- orthorhombic Sr3MgIn in Cmcm: LDA K0 23 GPa
- FeGa2Al6 in P-62m: r2SCAN K0 90 GPa
- tetragonal CoIn in P4/nmm: PBEsol K0 69 GPa
- monoclinic TlAgCd2Se4 in Cm: r2SCAN K0 46 GPa
- Sc3IrSi3 in Pnma: r2SCAN K0 135 GPa
- rhombohedral CdNi2TeO6 in R3: r²SCAN+U K0 163 GPa
- hexagonal Nb3VS6 in P6_322: r2SCAN K0 98 GPa
- Hg5Te4S in P3m1: r²SCAN+rVV10 K0 44 GPa
- Tm2Mn3Ge5 in P4/mnc: r2SCAN K0 81 GPa
- tetragonal NaReF6 in P4_2/mcm: r2SCAN K0 32 GPa
- cubic Mg3ZnTe4 in P-43m: r2SCAN K0 40 GPa
- rhombohedral Ge3Ir2Te3 in R-3: r2SCAN K0 105 GPa